First-principles data

C2As4O4Se3 (C2/c) was studied in DFT-LDA (remark: doubtful: it includes the strain energy of another functional's geometry), where its E$_f$ equals -0.19 eV atom⁻¹. Within MACE-MPA-0 (machine-learned potential), Ag8Si (I4/mmm) is found to have an average volume per atom of 17.6 Å³/atom. pyrite-type SiN$_2$ (+2.4% (001) biaxial strain) was studied in SCAN+rVV10 (remark: doubtful), where its harmonic mean of the directional hole effective masses equals 0.706 mₑ. hexagonal platinum hafnium germanide (Pt$_6$HfGe$_4$) (P-6m2) was studied in PET-OMat-S (machine-learned potential), where its isotropic shear modulus μ (Hill approximation) equals 33.96 GPa, its Young's modulus (Voigt–Reuss–Hill average) equals 94.91 GPa, its elastic tensor component C$_{11}$ equals 198.8 GPa, its elastic tensor component C$_{12}$ equals 119.3 GPa, its elastic tensor component C$_{13}$ equals 138.9 GPa and its elastic tensor component C$_{33}$ equals 199.5 GPa. K2Zn2STeSe (Cm) was studied in MACE-MPA-0 (machine-learned potential), where its E$_f$ equals -0.90 eV atom⁻¹. orthorhombic Si$_2$CGe (Pmc2$_1$) (-1% (100) biaxial strain) was studied in r2SCAN-L, where its average volume per atom equals 14.8 Å³/atom. HfZrIr2Co2Cd2 (P-4m2) (on the lattice of HfZrIr2Co2In2) was studied in r2SCAN meta-GGA, where its elastic tensor component C$_{33}$ equals 212.7 GPa, its elastic tensor component C$_{44}$ equals 87.77 GPa, its Poisson's ratio from the Hill-averaged bulk and shear moduli equals 0.324, its v$_L$ (polycrystal) equals 4.424 km s⁻¹, its transverse wave speed c$_T$ in a polycrystalline solid equals 2.258 km s⁻¹ and its Debye temperature Θ$_D$ from the average sound velocity equals 296.3 K. CsCl-type CoSi (Pm-3m) was studied in r2SCAN meta-GGA, where its DOS within ~0.2 eV of E$_F$ equals 0.455 states/eV per atom, its average Fermi velocity equals 2.767 10⁵ m/s, its spin polarization near E$_F$ equals -61.29 % and its largest on-site spin moment equals 0.975 Bohr magnetons. SrNi3B (Imma) was studied in HSE06 hybrid DFT, where its DOS within ~0.2 eV of E$_F$ equals 0.264 states/eV per atom, its isotropic shear modulus μ (Hill approximation) equals 46.31 GPa, its Young's modulus (Voigt–Reuss–Hill average) equals 120.2 GPa, its Poisson's ratio from the Hill-averaged bulk and shear moduli equals 0.298, its v$_L$ (polycrystal) equals 5.098 km s⁻¹ and its transverse wave speed c$_T$ in a polycrystalline solid equals 2.733 km s⁻¹. Within r2SCAN-L, rhombohedral sodium palladium bromide (Na$_2$PdBr$_6$) (R-3) is found to have a theoretical minimum direct band gap of 1.191 eV. monoclinic silver zinc niobium oxide (AgZnNbO$_4$) (C2) (chemically ordered, C2) was studied in AM05 (remark: doubtful: it includes the strain energy of another functional's geometry), where its E − E(I-4 ordering) equals -28.14 meV per atom. Pd2CuSn4 (R-3m) was studied in GAM, where its average volume per atom equals 22.6 Å³/atom. Within PET-OMat-S (machine-learned potential), monoclinic intermetallic Mn$_2$Au$_4$Zn$_3$ (C2/m) (remark: without LO-TO splitting) is found to have a maximum zone-center phonon frequency (no LO-TO splitting) of 191 1/cm. cubic intermetallic Sc$_2$GaZn (Fm-3m) was studied in DFT-LDA (remark: without LO-TO splitting), where its maximum zone-center phonon frequency (no LO-TO splitting) equals 251 1/cm. Within SCAN+rVV10, tetragonal sodium aluminum selenide (NaAlSe$_2$) (I-42d) (uniaxial ε_[110] = +1.6%, ε$_⊥$ = 0) is found to have an electron effective mass m* of 0.24 mₑ. Fe3Ge2 (R-3m) (spins parallel) was studied in PBEsol+SOC, where its DOS within ~0.2 eV of E$_F$ equals 0.678 states/eV per atom, its largest on-site spin moment equals 1.676 Bohr magnetons and its maximum on-site orbital magnetic moment (absolute value) equals 0.049 Bohr magnetons. trigonal V$_2$ZrS$_4$Te$_2$ (P-3m1) (in the Hf$_2$ZrS$_4$Te$_2$ lattice) was studied in PBEsol+DMFT, where its largest persistent d-electron local moment in the paramagnet equals 1.405 Bohr magnetons, its largest instantaneous d-electron local moment equals 2.186 Bohr magnetons and its quasiparticle mass renormalisation equals 2.639. monoclinic magnesium niobium oxide (Mg$_2$Nb$_2$O$_7$) (C2/m) was studied in HSE06 hybrid DFT, where its theoretical minimum direct band gap equals 5.263 eV. tetragonal intermetallic Zr$_2$TaMn$_3$ (P4/mmm) (uniaxial strain ε = +1.6% along [001]) was studied in DFT (PBEsol), where its mean transverse strain ε$_{trans}$ equals -0.389 %. Within r2SCAN meta-GGA, monoclinic chromium tungsten titanium carbide (Cr$_3$WTi$_2$C$_6$) (C2/m) is found to have a DOS within ~0.4 eV of E$_F$ of 0.389 states/eV per atom, a spin polarization near E$_F$ of 39.23 % and a largest on-site spin moment of 2.299 Bohr magnetons. orthorhombic intermetallic Ni$_5$Sn (Cmmm) was studied in OFR2, where its theoretical bandgap energy equals 0.00 eV. monoclinic potassium lanthanum zirconium oxide (KLaZr$_2$O$_6$) (C2/m) was studied in DFT (PBEsol), where its average volume per atom equals 18.7 Å³/atom. Within PBEsol+DMFT, tetragonal calcium ruthenium oxide (CaRuO$_4$) (I4$_1$/a) (remark: not the ground state) is found to have a largest persistent d-electron local moment in the paramagnet of 1.278 Bohr magnetons and a largest instantaneous d-electron local moment of 1.959 Bohr magnetons. Within r2SCAN meta-GGA, tetragonal intermetallic Y$_2$CuZn$_4$Ga$_3$ (P-4m2) (-1% (100) biaxial strain) is found to have a theoretical bandgap energy of 0.00 eV. TiMo2Si3C6 (P3m1) was studied in OFR2, where its DOS within ~0.4 eV of E$_F$ equals 0.323 states/eV per atom. hexagonal hafnium cobalt selenide (Hf$_6$CoSe$_2$) (P-62m) (uniaxial strain ε = +1.6% along [1-100]) was studied in r2SCAN meta-GGA, where its DOS within ~0.2 eV of E$_F$ equals 0.484 states/eV per atom, its ΔE vs. the undeformed cell equals 2.298 meV per atom and its axial stress under uniaxial loading (tensile positive) equals 2.566 GPa. Within DFT (PBEsol), monoclinic intermetallic PtFe$_5$ (C2/m) (treated as non-magnetic) is found to have an average volume per atom of 10.8 Å³/atom. tetragonal intermetallic Sc$_3$Ga (I4/mmm) was studied in TPSS (remark: doubtful: it includes the strain energy of another functional's geometry), where its E$_f$ equals -0.29 eV atom⁻¹. Within r2SCAN meta-GGA, rhombohedral intermetallic FePt$_3$ (R-3m) (in the MoPt$_3$ lattice) is found to have a DOS within ~0.2 eV of E$_F$ of 0.843 states/eV per atom, an average Fermi velocity of 4.862 10⁵ m/s, a spin polarization near E$_F$ of -23.90 %, an isotropic shear modulus μ (Hill approximation) of 61.29 GPa, a Young's modulus (Voigt–Reuss–Hill average) of 166.1 GPa and an elastic tensor component C$_{11}$ of 323.5 GPa. epsilon-Bi2O3 (Pccn) (-1% uniaxial strain along [100]) was studied in HSE06 hybrid DFT, where its theoretical bandgap energy equals 3.31 eV. Experiment gives Bi2O3 (phase not stated) a band gap of 2.8 eV (n-type electrode). orthorhombic uranium osmium boride (UOsB$_4$) (Cmmm) was studied in SevenNet-l3i5 (machine-learned potential), where its E$_f$ equals -0.50 eV atom⁻¹. Within r2SCAN+SOC, rhombohedral scandium zirconium nitride (Sc$_8$ZrN$_6$) (R-3) is found to have a DOS within ~0.4 eV of E$_F$ of 0.357 states/eV per atom.